DFT results

HSE06+D3(BJ) gives Nb₃Sn₂S₅Se₅ (P3m1) a formation energy from the elements of -0.79 eV/atom.

PBEsol predicts that ordered In₀.₅Al₀.₅Y₂Zn (R-3m) (remark: without LO-TO splitting) has a top zone-centre optical mode of 261 cm-1.